DFT results

Calculations on Ca₂ZrSnP₂N₂ in P2/m, no. 10 with DFT (PBEsol) (remark: doubtful: the cell and its end members may not have kept one structure) yield an energy relative to the composition-weighted average of Ca₂ZrSnN₄ and Ca₂ZrSnP₄ in their P2/m forms of 316.2 meV/atom.